| crystal | space group | theory | effective valence band density of states (300 K) [cm⁻³] | E(VB) − E(VB−1) in the spin channel of the valence-band maximum [eV] | absolute VBM↑–VBM↓ separation [eV] |
|---|---|---|---|---|---|
| Cu1 F6 Pt1 | Cc | DFT (r2SCAN) | 1.3e+21 | 0.00 | 0.42 |
| Ge1 Mn2 O6 Zn1 | R3 | r2SCAN+U | 1.3e+20 | 0.26 | 1.75 |
| Ag1 Cr1 F4 | Cmmm | r2SCAN+U | 3.2e+20 | 0.48 | 0.24 |
| MgCoMn3O8 | C2/m | r2SCAN+U | 5.9e+19 | 1.06 | 1.02 |
| Co1 F6 Li2 Zn1 | R3 | r2SCAN+U | 2.3e+21 | 0.00 | 0.69 |
| Br6 K2 Ta1 | P21/c | r2SCAN+rVV10 | 1.1e+20 | 0.00 | 2.42 |
| Sr3Fe3SbSi2O14 | P321 | r2SCAN+U | 9.8e+19 | 0.15 | 0.19 |
| Al1 Ca2 Mo1 O6 | P21/c | r2SCAN+U | 4.1e+20 | 0.00 | 1.71 |